First-principles data

According to RPBE on r2SCAN geometries, a primary knock-on boron atom in BN (hexagonal BN structure, bonded to 3 N, 192-atom cell at 0 K, at r2SCAN+rVV10's lattice, kicked about 3° off [-1010], 3° from pointing at a bonded neighbour, on a line that passes 0.1 Å from the N atom 1.4 Å ahead, one trajectory after a recoil of 39.1 eV) (remark: not checked against measurements) has a stored defect energy after relaxation of 8.87 eV.
According to r2SCAN molecular dynamics, a primary knock-on tellurium atom in Sb₂Te₃ (tetradymite structure, PKA bonded to 6 Sb, 140-atom supercell at 0 K, r2SCAN+rVV10 lattice constants, recoil direction [0.61 -1 0.39 -0.08], 37° off the nearest bond direction, impact parameter 1.6 Å to the Te atom 4.0 Å ahead) (remark: not checked against measurements) has a stored energy E_stored of the relaxed displacement damage from a primary knock-on atom of 20.6 eV of 1.87 eV.
According to DFT (r2SCAN), a recoiling Si atom in SiO2 (α-quartz structure, bonded to 4 O, 180-atom cell at 0 K, kicked about 3° off [0001], 42° from pointing at a bonded neighbour, on a line that passes 0.9 Å from the O atom 4.3 Å ahead, one trajectory after a recoil of 46.9 eV) (remark: not checked against measurements) has a stored defect energy after relaxation of 17.69 eV.
At the HSE06 on r2SCAN geometries level, a primary knock-on oxygen atom in ZnGaInO₄ (layered, Ga/Zn ordered, cell edges b < a < c, bound to 1 Ga and 3 In, 182 atoms in the cell, 0 K, PKA direction [-1 0.49 -0.37] (60° from the nearest bond direction), aimed 0.8 Å wide of the Zn atom 3.7 Å ahead, one 20.6 eV recoil trajectory) (remark: not checked against measurements; may depend on the k-points and the cell's size) shows a stored defect energy after relaxation of 6.23 eV.
At the PBEsol on r2SCAN geometries level, a primary knock-on aluminum atom in AlSb (No. 216) (9.95 eV PKA bonded to 4 Sb, 144-atom supercell, 0 K, recoil along [0.27 -0.77 1], 48° from the direction to a bonded neighbor, impact parameter 1.1 Å relative to the Al atom 4.2 Å ahead, single trajectory) (remark: not checked against measurements) shows a stored defect energy after relaxation of 3.82 eV.
At the DFT (r2SCAN) level, a primary knock-on silicon atom in Si₃N₄ (β-Si₃N₄ type, single 106 eV recoil event from a site 4-fold coordinated by N, 182-atom simulation cell at 0 K, initial velocity tilted ≈3° from [0001] and 31° from head-on with a bonded atom, Si lying 2.9 Å along the initial line of flight and 0.1 Å off it) (remark: not checked against measurements) shows a stored defect energy after relaxation of 19.10 eV.